r2SCAN run on Au4MgIn7 in Immm, close pair finished: minimum distance between the two magnesium atoms = 3.325 Å
r2SCAN run on tetragonal Ru4Ti5MgZr2 in No. 139, pair arrangement: intermediate finished: minimum distance between the two magnesium atoms = 4.182 Å